L12 Au3Pt in Pm-3m, (111) slab, 7.0 Å film
functional: r2SCAN meta-GGA
work function φ: 5.47 eV

MnFe6 in C2/m, (001) surface, 21.6 Å film
functional: DFT (PBEsol)
remark: doubtful
work function φ: 4.58 eV